Simulation summary

Formula & Space group & Case & Theory & Result \\
\hline
MgTiCuZn & No. 216 & under biaxial strain of +2% in the (110) plane & HSE06 & DOS near E$_F$ (about ±0.2 eV) 0.423 states/eV per atom; mean Fermi velocity ⟨v$_F$⟩ 5.409 10⁵ m/s; energy relative to the unstrained structure 7.188 meV atom⁻¹; mean biaxial stress (tension positive) 3.652 GPa \\
LaPdMnGe$_2$ & No. 119 & under biaxial strain of +2% in the (110) plane & r²SCAN+rVV10 & DOS near E$_F$ (about ±0.2 eV) 0.311 states/eV per atom; spin polarisation in the vicinity of the Fermi level 11.40 %; max. atomic spin moment m$_s$ 4.011 μ_B; energy relative to the unstrained structure 8.098 meV atom⁻¹; mean biaxial stress (tension positive) 3.310 GPa \\
Sc2Co3Ir & R-3m & - & PBEsol & DOS near E$_F$ (about ±0.2 eV) 1.118 states/eV per atom; G$_{VRH}$ 85.31 GPa; Young's modulus (Voigt–Reuss–Hill average) 223.5 GPa; second-order elastic constant C$_{11}$ 308.3 GPa; second-order elastic constant C$_{12}$ 132.8 GPa; second-order elastic constant C$_{13}$ 137.5 GPa \\
AuAl & P63/mmc & on the lattice of AuSn & vdW-DF2 & DOS near E$_F$ (about ±0.2 eV) 0.587 states/eV per atom; mean Fermi velocity ⟨v$_F$⟩ 7.244 10⁵ m/s \\
SrAgLaIn & No. 99 & - & LAK & DOS near E$_F$ (about ±0.2 eV) 0.730 states/eV per atom \\
HfScB$_4$ & No. 191 & - & WC & DOS near E$_F$ (about ±0.2 eV) 0.224 states/eV per atom \\
W2Si & P-3m1 & - & LDA & DOS near E$_F$ (about ±0.2 eV) 0.632 states/eV per atom; mean Fermi velocity ⟨v$_F$⟩ 6.337 10⁵ m/s \\
Y$_2$TaNbSi$_2$ & No. 115 & - & r2SCAN & DOS near E$_F$ (about ±0.2 eV) 0.962 states/eV per atom; direction-averaged Drude plasma frequency 3.115 eV; intraband plasma frequency ω$_p$ (E ∥ ab) 3.026 eV; Drude ħω_p (c-axis component) 3.286 eV; bulk resistivity × MFP, directional mean 14.42 10⁻¹⁶ Ω m²; ρλ figure of merit for basal-plane transport 14.85 10⁻¹⁶ Ω m² \\
D022 NbPd3 & I4/mmm & - & vdW-DF3-opt1 & DOS near E$_F$ (about ±0.2 eV) 0.483 states/eV per atom; mean Fermi velocity ⟨v$_F$⟩ 4.519 10⁵ m/s \\
RhCu$_2$ & No. 139 & - & LDA & DOS near E$_F$ (about ±0.2 eV) 1.033 states/eV per atom; mean Fermi velocity ⟨v$_F$⟩ 3.262 10⁵ m/s; direction-averaged Drude plasma frequency 6.037 eV; intraband plasma frequency ω$_p$ (E ∥ ab) 6.726 eV; Drude ħω_p (c-axis component) 4.341 eV; bulk resistivity × MFP, directional mean 6.721 10⁻¹⁶ Ω m² \\
NiAs-type TiAs & No. 194 & shear strain of +3% between the [11$\bar{2}$0] and [1$\bar{1}$00] directions & HSE12s & DOS near E$_F$ (about ±0.2 eV) 0.576 states/eV per atom; mean Fermi velocity ⟨v$_F$⟩ 3.150 10⁵ m/s \\
CaZnIn & I4/mmm & - & rMS-RPBEl & DOS near E$_F$ (about ±0.2 eV) 0.464 states/eV per atom \\
BeCuGe$_2$As$_4$ & No. 121 & - & PBEsol & DOS near E$_F$ (about ±0.2 eV) 0.393 states/eV per atom \\
B2 NiAl & No. 221 & [110] axis strained uniaxially by +2% & revTPSS & DOS near E$_F$ (about ±0.2 eV) 0.419 states/eV per atom; mean Fermi velocity ⟨v$_F$⟩ 6.942 10⁵ m/s; energy relative to the unstrained structure 3.822 meV atom⁻¹; axial stress under uniaxial loading (tensile positive) 5.229 GPa \\
La$_3$Te$_2$S & No. 164 & at a pressure of 6 GPa & PBEsol & DOS near E$_F$ (about ±0.2 eV) 0.612 states/eV per atom; intraband plasma frequency ω$_p$ (E ∥ ab) 3.982 eV; bulk resistivity × MFP, directional mean 16.49 10⁻¹⁶ Ω m²; ρλ figure of merit for basal-plane transport 17.31 10⁻¹⁶ Ω m²; ρλ along the c-axis 15.05 10⁻¹⁶ Ω m² \\
ZrRu3Si2 & P6/mmm & - & HISS & DOS near E$_F$ (about ±0.2 eV) 0.430 states/eV per atom \\